Q: What does HISS give for a nearest-neighbor F<sub>O</sub>–V<sub>Ga</sub> pair in beta-Ga<sub>2</sub>O<sub>3</sub> (C2/m) (on the Ga site with 4 O neighbours at a mean 1.84 Å and the O site with 3 Ga neighbours at a mean 1.91 Å, net spin 3 μB at charge +1 and 2 μB at charge 0, in a metastable form at charge 0) (remark: the spin is unsure; such values missed their lab check)?
A: The photon energy of vertical emission on electron capture at charge +1, if radiative is 2.13 eV and the E<sub>opt</sub> (vertical), electron photoionization to the conduction band from charge 0 is 5.09 eV.